DFT results

Task: estimate the PBEsol ΔSCF on HSE06 geometries result for a Hf atom (bonded to 6 O at 2.01 to 2.50 Å; 5.6 Å into the amorphous HfO2 from the interface) in a stack of non-crystalline HfO₂ layer over a non-crystalline InGa₃Zn₂O₈ underlayer (remark: atoms' shifts narrowly missed their lab check; one small model of the interface; the frozen core made Hf's shifts 21% too large in test molecules).
Answer: core-level Hf 4f binding-energy shift (relative to the mean line inside the amorphous HfO2) -0.07 eV, initial-state part of the Hf 4f shift (relative to the mean line inside the amorphous HfO2) -0.11 eV and final-state (screening) part of the Hf 4f shift (relative to the mean line inside the amorphous HfO2) 0.04 eV

Q: What does r²SCAN give for cleavage along the (0001) plane of silica (space group P3₁21) (α-quartz form, split where the interplanar distance is 0.54 Å, O atoms topmost on each fracture face)?
A: The rigid separation energy (at a rigid opening of 0.15 Å) is 0.272 J/m², the rigid separation energy (at a rigid opening of 0.3 Å) is 0.915 J/m², the rigid separation energy (at a rigid opening of 0.45 Å) is 1.728 J/m², the rigid separation energy (at a rigid opening of 0.5 Å) is 2.012 J/m², the rigid separation energy (at a rigid opening of 0.6 Å) is 2.577 J/m² and the rigid separation energy (at a rigid opening of 0.8 Å) is 3.637 J/m².

Q: What does r2SCAN + SOC give for Nb2AlC MAX phase (space group P63/mmc) (remark: not checked against measurements)?
A: The ballistic conductance per area (across the (0001) plane) is 0.249 ×10¹⁵ S/m², the ballistic conductance per area (across the (10-10) plane) is 0.663 ×10¹⁵ S/m², the ballistic conductance per area (across the (11-20) plane) is 0.673 ×10¹⁵ S/m², the ballistic conductance per area (across the (10-11) plane) is 0.655 ×10¹⁵ S/m² and the ballistic conductance per area (mean over all planes) is 0.561 ×10¹⁵ S/m².

Q: What does RPBE//r2SCAN+rVV10 give for the reaction C5H13O2Si* → C3H7* + C2H6O2Si* at a full inhibitor layer of trimethoxy(propyl)silane (bound by Si(nPr)(OMe)3 → SiC5H13O2* + CH3O*; 1.7 per nm²) on bare TiN(100) (1.78 nm² cell) (remark: r2SCAN+rVV10 missed its lab check on layers' densities and losses; the products may lie far above their lowest places)?
A: The reaction energy (to the adsorbed products) is 1.61 eV.

Task: estimate the ωB97M-V without VV10//ωB97X-D3(BJ) result for gaseous WH6 (name: tungsten hexahydride).
Answer: dipole moment 1.69 D

Q: What does r2SCAN+rVV10 give for a freestanding (1̄11)-oriented monoclinic HfO₂ (P21/c) thin film with a thickness of 6 cation layers (bare, doped with 1 La for Hf and 1 interstitial H per 44 Å² cell, dopants in the middle layers) (remark: not checked against measurements; the k-mesh can miss a band edge)?
A: The ionisation energy (face with the higher vacuum level) is 6.81 eV, the ionisation energy (face with the lower vacuum level) is 6.18 eV, the electron affinity (face with the higher vacuum level) is 3.22 eV, the electron affinity (face with the lower vacuum level) is 2.59 eV and the calculated band gap (counting any surface states) is 3.59 eV.

Q: What does PBE0-D3(BJ) give for gaseous Ru(PhEt)(chd) (PhEt: ethylbenzene, chd: 1,3-cyclohexadiene)?
A: The dipole moment is 1.95 D, the HOMO energy is -5.35 eV, the calculated HOMO-LUMO gap is 5.10 eV, the zero-point energy is 745.6 kJ/mol and the standard entropy at 298 K is 482 J/(mol K).

Q: What does r2SCAN+rVV10 give for the reaction La-O + NH3 → La-NH2 + H-O of one molecule with one La-O bond in amorphous LaAlO₃ network (at one 2.37 Å bond picked for a low product, with the attacked La bonded to 6 O, and the leaving O to 4 La at angles of 96°, 115° and 138° to the bond) (remark: barely checked against measurements; a learned potential made the glass; other bonds change too; probably about 0.2 eV too low, to judge by coupled cluster on molecules; the search is unsure in glasses with a metal; the attacked bond doesn't fully break)?
A: The transition-state energy (relative to the free gas and the empty glass) is 0.87 eV.

Task: estimate the r²SCAN result for a Ga atom (bonded to 4 O; 2.47 Å from the defect) at interstitial H (charge -1; as a hydroxyl; nearest metals Ga at 2.5 Å, Zn at 2.5 Å, Ga at 2.9 Å, Zn at 2.9 Å and Zn at 3.2 Å) in amorphous InGaZnO₄ with a low mass density of 4.75 g cm⁻³ (remark: not checked against measurements; a learned potential made the glass; metals trap two of the electrons, and in HSE06 such forms are almost never as stable as charge +1; includes a lasting rearrangement of the glass; without the cell's charged background, about 0.2 eV higher per unit of positive charge; with the core hole its sign may differ).
Answer: initial-state Ga 1s binding-energy shift (relative to its element's mean in the defect-free film) 0.12 eV and initial-state Ga 1s binding-energy shift (relative to the same atom without the defect) 0.06 eV

Task: estimate the rev-vdW-DF2 result for an ordered monolayer of the thiol C11H24OS (R-SH → RS* + ½ H2, R = 11-hydroxyundecyl) on bare Co(0001) (3.81 molecules per nm², 1 per cell) (remark: this kind of calculation missed its lab check; such tilts were far too large).
Answer: tilt of the tails from the surface normal 48 degrees

Task: estimate the GGA-PBEsol result for a fluorine interstitial in disilicon dinitride oxide (space group Cmc2₁) (most stable configuration on the diffusion path) (remark: not checked against measurements).
Answer: lowest principal value of the elastic dipole (positive if it expands the crystal) (charge -1, Fermi level at the valence band top) 2.8 eV, middle principal value of the elastic dipole (positive if it expands the crystal) (charge -1, Fermi level at the valence band top) 4.7 eV and highest principal value of the elastic dipole (positive if it expands the crystal) (charge -1, Fermi level at the valence band top) 11.4 eV

Q: What does ωB97M-V//PBE0-D3(BJ) in PySCF give for the gas-phase reaction CH3CHO → CH3CO + H (remark: not checked against measurements)?
A: The reaction enthalpy at 298 K is 371.7 kJ/mol.

Task: estimate the RPBE//rev-vdW-DF2 result for AlCl₂I on the mixed aluminum/cobalt-terminated CoAl (110) surface (remark: the same calculation in rev-vdW-DF2 missed its lab check on binding energies; a pose with a barely broken bond is lower; some starts fell apart, so it may be short-lived).
Answer: harmonic free energy of adsorption at 10 Pa (200 °C) -0.07 eV, harmonic free energy of adsorption at 10 Pa (300 °C) 0.18 eV and harmonic free energy of adsorption at 10 Pa (400 °C) 0.44 eV

Task: estimate the r2SCAN+rVV10 with PBEsol's Born charges and ε∞ result for a coherent, periodic multilayer of rock-salt-type MgO and CaO with layers parallel to (110) (3 and 1 cation planes in turn, stress-free, space group Pmmm, pseudocubic axes a ≤ b, single domain at 0 K and fixed strain) (remark: not checked against measurements; r2SCAN+rVV10 misses the rise in permittivity seen in real (Be,Mg)O films).
Answer: lowest principal static permittivity 12.7, middle principal static permittivity 17.1 and highest principal static permittivity 18.0

Q: What does optB88-vdW//rev-vdW-DF2 give for the elementary step WO₂Cl₂(ads) + Si(ads) → WO₂Cl(ads) + SiCl(ads) on tetragonal WSi₂(112) with Si termination (remark: the same calculation in rev-vdW-DF2 missed its lab check; the surface itself rearranges)?
A: The activation barrier from the separately adsorbed reactants is 0.77 eV.

Q: What does RPBE//PBE0-D3(BJ) give for the gas-phase reaction Ir(Me-amd)(CO)2 → Ir(Me-amd)(CO) + CO (Me-amd: N,N'-dimethylacetamidinate) (remark: not checked against measurements)?
A: The reaction enthalpy at 298 K is 262.1 kJ/mol.